Calculated properties

We ran DFT-r2SCAN on one F atom captured by the B monovacancy in ZrB₂ (space group P6/mmm) (F next to 3 Zr and 4 B) (remark: not checked against measurements) and found that its ZPE-uncorrected E_bind(F_i–vacancy) with attraction taken as positive is 3.35 eV and its Eb of interstitial F to the vacancy (with ZPE, Eb > 0 for attraction) is 3.36 eV. We ran RPBE on rescaled r²SCAN geometries on one F atom captured by the Si monovacancy in IrSi (space group Pnma) (F next to 4 Ir) (remark: not checked against measurements) and found that its ZPE-uncorrected E_bind(F_i–vacancy) with attraction taken as positive is 2.06 eV and its trapping energy of interstitial fluorine at the vacancy (positive if trapping is favourable, including r2SCAN zero-point energy) is 2.09 eV. We ran DFT-r2SCAN on one F atom captured by the Al monovacancy in Ni₂Al₃ (space group P3̄m1) (the lowest of the inequivalent Al sites, F next to 2 Al, one Ni atom moved from its own site to a site of Al) (remark: not checked against measurements; includes the vacancy's move to another kind of site) and found that its ZPE-uncorrected E_bind(F_i–vacancy) with attraction taken as positive is 0.76 eV and its Eb of interstitial F to the vacancy (with ZPE, Eb > 0 for attraction) is 0.76 eV.